Task: estimate the PBE0-D3(BJ) on r2SCAN+rVV10 geometries result for the reaction Zn-O + H2 → Zn-H + H-O of one molecule with one Zn-O bond in amorphous ZnSnO3 (at one 2.07 Å bond picked as typical, with the attacked Zn bonded to 4 O, and the leaving O to 3 Zn and 1 Sn at angles of 80°, 109° and 125° to the bond) (remark: a learned potential made the glass; reducing the cations instead may be far more favourable; a higher saddle may lie on the way).
Answer: calculated E<sub>g</sub>(Γ) at the transition state 3.00 eV

Task: estimate the r²SCAN result for O on N's site with added H near the interface of Al2O3 on GaN(0001) (4.1 Å into the GaN from interface 1, the Ga face, (0001), of GaN against Al2O3) (remark: one site in one model; the passivant doesn't stay bonded at the defect; its depth differs with its charge; this method missed its lab check).
Answer: N–H bond length in charge state +2 1.011 Å, harmonic N–H stretching wavenumber in charge state +2 3545 cm-1, N-H stretching-mode wavenumber including anharmonicity, charge state +2 3399 cm-1, N-D stretch frequency in the harmonic approximation, charge state +2 2590 cm-1 and N-D stretch frequency including anharmonicity, defect charge +2 2511 cm-1

Q: What does PBEsol give for wurtzite GaN with Li on 8.33% of the cation sites and Zr on 16.7% of the cation sites (stress-free, one quasi-random Ga36Zr8Li4N48 cell) (remark: the same calculation in HSE06 missed its lab check)?
A: The calculated electronic band gap (counting any defect levels) is 1.2 eV.

Task: estimate the PBEsol ΔSCF on r2SCAN+rVV10 geometries result for a C atom (bonded to O and Mo; one of 5 alike) of intact adsorbed Mo(CO)6 on clean (001) face of HfO<sub>2</sub> in the monoclinic phase (coverage 0.95 per nm²) (remark: its lab check passed, but had no case like this; the surface is metastable, as it has a lower form; a bond of the surface opens).
Answer: E<sub>B</sub>(C 1s) (adsorbate-free surface E<sub>vac</sub> = 0, calibrated to one experimental line) 292.05 eV

Q: What does r²SCAN give for Zr on Ga's site in CuAu-I ordered InGaAs2 [P-4m2] (an ordered alloy, in its lowest form at each charge) (remark: not checked against measurements)?
A: The relaxation volume in charge state +1 with the Fermi level at the valence band maximum is 14.7 Å3, the trace of the relaxation volume tensor for q = +1, E<sub>F</sub> at the CBM is 30.1 Å3, the sensitivity of the defect formation energy to biaxial tensile strain in the (001) plane, charge state +1, electron chemical potential at the VBM is -116 meV/% and the strain derivative of the defect formation energy, dE_f/dε, for uniaxial tensile stress along [100] (tetragonal cell axes), q = +1, E<sub>F</sub> at the VBM is -57 meV/%.

Q: What does r2SCAN+rVV10 give for the reaction N-H* + Hf(NEtMe)4 → N-Hf(NEtMe)3* + HNEtMe (first ligand exchange) on TiN(111), with a full layer of NH in the places of the next N (0.93 nm² cell) (remark: crowded by its periodic images)?
A: The TS distance between the H and N atoms that become bonded is 1.15 Å, the TS distance between the Hf and N atoms that become bonded is 3.26 Å, the d(N–H) at the TS (bond cleaved) is 1.47 Å, the d(Hf–N) at the TS (bond cleaved) is 2.20 Å and the lower limit of the transition-state imaginary frequency is 41 cm-1.

Task: estimate the RPBE//rev-vdW-DF2 result for NH2 adsorbed on Ru(10-15) precovered with 1.2 chd per nm² (1.69 nm² cell, chd: 1,3-cyclohexadiene) (remark: the same calculation in rev-vdW-DF2 missed its lab check on clean surfaces).
Answer: formation energy (reference species: NH<sub>3</sub>(g), H<sub>2</sub>(g)) -0.63 eV

Q: What does r2SCAN on r2SCAN+rVV10 geometries give for a surface In atom (bonded to 5 O, and to Cl of the adsorbate; 0.8 Å below the adsorbate-free surface's top heavy atom; one of 2 alike) beside reacted SiCl4 (split into Cl3Si (on O) and Cl (on In)) on bare bixbyite In2O3(111) (coverage 0.56 per nm²) (remark: other products may be lower)?
A: The Bader charge on In in the ground state is 1.90 e, the Bader charge of In with the core hole (hole charge included) is 2.31 e and the CLS_max − CLS_min for In 3d5/2 over like atoms (initial state) is 0.24 eV.